DFT results

When a 2D form of WSSe (+1.6% biaxial strain in its plane) is calculated with PW91, the me* is 0.32 m₀.
When monoclinic MoW3Si8 (space group #12) (+0.75% uniaxial strain along [010]) is calculated with DFT (PBE), the theoretical band gap is 0.00 eV.
When tetragonal GeSiS4 (space group #82) is calculated with DFT (PBEsol), the cell volume per atom is 22.5 Å³/atom.
We ran PBEsol0 on NaMgHBr2 (space group Pmmm) and found that its theoretical band gap is 5.41 eV.